Task: estimate the hybrid DFT (HSE06) result for an Ar interstitial (Ar_i) in β-MoSi2 (remark: this charge state isn't settled).
Answer: distance between Ar and its nearest neighbor Mo in the +2 charge state 2.20 Å, distance between Ar and its nearest neighbor Si in the 0 charge state 2.25 Å and distance between Ar and its nearest neighbor Si in the -2 charge state 2.33 Å